{"formula": "Cs3K", "sg": "P63/mmc", "xc": "r²SCAN+rVV10", "volume [Å^3/atom]": 104.6}
{"formula": "DyTaN2", "sg": "Pnma", "xc": "r2SCAN", "volume [Å^3/atom]": 12.5}
{"formula": "Zr6O2N", "sg": "P-31m", "xc": "r2SCAN", "volume [Å^3/atom]": 16.2}
{"formula": "NaAlTe2", "sg": "I4/mcm", "xc": "r2SCAN", "volume [Å^3/atom]": 29.4}
{"formula": "Y4Se5S", "sg": "C2/m", "xc": "r²SCAN+rVV10", "volume [Å^3/atom]": 27.8}
{"formula": "YMg3Ru", "sg": "Pnma", "xc": "r2SCAN", "volume [Å^3/atom]": 22.1}
{"formula": "Ti2Si3", "sg": "Fmmm", "xc": "PBEsol", "volume [Å^3/atom]": 14.4}
{"formula": "Zn8Ti7SiN16", "sg": "P1", "xc": "PBEsol", "volume [Å^3/atom]": 11.6}